{"compound": "tetragonal Ca₂MgPt₄Al₃", "space_group": "P4̄m2", "system": "In_Mg defect, substituted fraction x = 1/4", "method": "DFT-HSE06", "density of electronic states g(E) within roughly 0.4 eV on either side of the Fermi level [states/eV per atom]": 0.351}
{"compound": "PdAl", "space_group": "P213", "method": "PBEsol+D3(BJ)", "density of electronic states g(E) within roughly 0.4 eV on either side of the Fermi level [states/eV per atom]": 0.258}
{"compound": "orthorhombic VB", "space_group": "Pnma", "system": "neutral Nᵢ defect, supercell size: 32 atoms", "method": "r2SCAN-L", "density of electronic states g(E) within roughly 0.4 eV on either side of the Fermi level [states/eV per atom]": 0.357}
{"compound": "tetragonal TiCo₂Al₃", "space_group": "P4/mmm", "system": "Pb_Al defect (8-fold site), substituted fraction x = 1/12", "method": "DFT-HSE06", "density of electronic states g(E) within roughly 0.4 eV on either side of the Fermi level [states/eV per atom]": 0.349}
{"compound": "cubic AgInBi", "space_group": "F4̄3m", "system": "neutral V_Bi defect, supercell size: 24 atoms", "method": "r2SCAN+D3(BJ)-ATM+SOC", "density of electronic states g(E) within roughly 0.4 eV on either side of the Fermi level [states/eV per atom]": 0.420}
{"compound": "La2Y2Sn2O", "space_group": "I4/mmm", "system": "neutral Sn-on-Y antisite, 35-atom cell", "method": "DFT-HSE06", "density of electronic states g(E) within roughly 0.4 eV on either side of the Fermi level [states/eV per atom]": 0.609}
{"compound": "ZrRhZnIn", "space_group": "F-43m", "system": "neutral Rh vacancy, 32-atom cell", "method": "DFT-r2SCAN", "density of electronic states g(E) within roughly 0.4 eV on either side of the Fermi level [states/eV per atom]": 0.390}
{"compound": "orthorhombic Nb₂WRuO₈", "space_group": "Cmmm", "method": "DFT-HSE06", "density of electronic states g(E) within roughly 0.4 eV on either side of the Fermi level [states/eV per atom]": 0.159}
{"compound": "Cu2HgSnS2Te2", "space_group": "C2", "method": "r2SCAN+SOC", "remark": "doubtful: the average over energy may be far from the value at the Fermi level itself, and can even change the other way", "density of electronic states g(E) within roughly 0.4 eV on either side of the Fermi level [states/eV per atom]": 0.113}
{"compound": "Ru5Rh2Al7", "space_group": "P2/m", "system": "Co substituting for Rh, 1 in 4", "method": "r2SCAN+rVV10", "density of electronic states g(E) within roughly 0.4 eV on either side of the Fermi level [states/eV per atom]": 0.586}
{"compound": "tetragonal MgRh₂Pt", "space_group": "P4/mmm", "system": "Cu_Rh defect, substituted fraction x = 1/16", "method": "DFT-PBEsol", "density of electronic states g(E) within roughly 0.4 eV on either side of the Fermi level [states/eV per atom]": 0.870}
{"compound": "tetragonal UPS", "space_group": "P4/nmm", "system": "Br_S defect, 25% Br doping", "method": "mBEEF", "density of electronic states g(E) within roughly 0.4 eV on either side of the Fermi level [states/eV per atom]": 1.262, "electron spin polarization in an energy window around E_F [%]": 82.34, "total spin moment m_s of the cell [μ_B]": 10.27, "maximum local spin moment [μ_B]": 2.519}